DFT-r2SCAN gives In2Al3As3P2 (R3m) (at 3 GPa) a static ε_r of 10.8.
DFT-HSE06 gives Cd2HgZnSe4 (I-4) an electron effective mass m* of 0.09 m0.
DFT-HSE06 gives Ag2AlBS4 (I-4) (+1.5% (001) biaxial strain) a calculated lowest direct band-gap energy E_dir of 3.372 eV.
DFT-PBEsol predicts that Ca2CuB (R3m) has a density of states within about 0.2 eV of the Fermi energy of 0.709 states/eV per atom, a Hill-averaged shear modulus G_H of 12.54 GPa, a polycrystalline Young's modulus (Hill) of 33.24 GPa, an elastic stiffness coefficient c11 of 69.63 GPa, an elastic stiffness coefficient c12 of 25.36 GPa and an elastic stiffness coefficient c13 of 14.20 GPa.
DFT-HSE06 predicts that Cs2Sn2Br3Cl2I (Amm2) has an average Br nearest-neighbor distance of 2.822 Å.
r2SCAN+D3(BJ) predicts that tantalum(IV) selenide (TaSe2) (R-3m) (uniaxial [11-20] strain of -1.5%) has a c of 19.27 Å, a density ρ of 8.461 g/cm³, a mean distance to the closest neighbouring atom of 2.584 Å, a smallest first-neighbour distance of selenium of 2.584 Å, a maximum distance from Se to its first-shell neighbors of 2.592 Å and a mean lateral strain ε_lat of 0.261 %. As measured, unstrained TaSe2 (3R, R-3m) has a = 3.428, c = 19.1 Å (phase reported at Ta excess x 0.03-0.25). As measured, unstrained TaSe2 (CdCl2 type, R-3m) has a density of 8.593 g/cm³ (powder, X-ray density).
DFT-PBEsol gives La4CuIn (P4/mmm) (remark: without LO-TO splitting) a highest phonon wavenumber at q = 0 (without LO–TO splitting) of 117 cm⁻¹.
PET-OMAD-S+D3(BJ) (machine-learned potential) gives CuHg2GaTe3S (Cm) (+2.4% biaxial strain in the (001) plane) a lowest optical-branch frequency at the BZ center (negative for an imaginary mode) of 30.54 cm⁻¹.